Simulation summary

cubic BN in F-43m, no. 216, substitutional silicon impurity at the boron site (SiB), charge 0, spin 1/2, about C3v symmetry, nucleus: B with 4 N at 1.55 to 1.57 Å, 2.58 Å from the atom with the most spin, mean of 3 alike by r²SCAN on HSE06 geometries (remark: this charge is never the stable one; the cell is far too small for this state; in a test radical the isotropic part was over 25% off the all-electron value) => ¹¹B Fermi contact term A_iso 0.94 MHz, axial part b of the boron-11 hyperfine tensor (where A∥ = a + 2b) 0.73 MHz